First-principles data

compound  system  theory  In(central)–As(leaving) bond length [Å]  imaginary frequency magnitude [cm^-1]
the second transition state in the aqueous oxidation of the In-As bond of In(OH)2(H2O)-AsH2 (a cluster model of InAs) by H2O2  3 further explicit waters, etchant at 1 mol/L, multistep oxidation; at this point: In-As breaks  B3LYP-D4/C-PCM  3.227  42